Sc2HfGe2 (P4/mbm) by DFT (PBEsol) => near-Fermi-level density of states (DOS, window half-width ≈ 0.2 eV) 0.913 states/eV per atom, shear modulus (VRH average) 67.74 GPa, modulus of elasticity (Hill average) 166.4 GPa, elastic stiffness coefficient c11 219.0 GPa, elastic stiffness coefficient c12 52.47 GPa, elastic stiffness coefficient c13 64.95 GPa
ScRu4Sn3 (I4/mmm), As substituting for Sn (site 2 of 2), 1 in 12 by MVS => near-Fermi-level density of states (DOS, window half-width ≈ 0.4 eV) 0.226 states/eV per atom
ThIrBi (110) surface (F-43m), 4.8 Å film by r2SCAN+SOC => E_surf 1.0 J/m^2
YZnPS, neutral antisite P on the S sublattice in a sheet, 32-atom cell by DFT (PBEsol) (remark: doubtful: the moment doesn't fit the electron count, so bands are partly filled on this k-mesh) => total magnetization of the cell 0.591 Bohr magnetons, maximum spin magnetic moment on a single atom 0.230 Bohr magnetons
FePtPdNi5 (P4/mmm), neutral antisite Fe on the Pt sublattice, 32-atom cell, from the pure elements by SevenNet-l3i5 (machine-learned potential) => E_form 0.0 eV
MgZn2Se2Te (010) surface (Cm), 4.2 Å film by HSE06 hybrid DFT => calculated bandgap 3.6 eV
HfTaSe4 (P-3m1), neutral Ta vacancy, 36-atom cell, from the pure elements by r2SCAN+D3(BJ) => E_form 3.4 eV
ScMnGe (P31m) by DFT (PBEsol) => near-Fermi-level density of states (DOS, window half-width ≈ 0.4 eV) 0.639 states/eV per atom, spin polarization P close to the Fermi level -24.35 %, maximum spin magnetic moment on a single atom 2.231 Bohr magnetons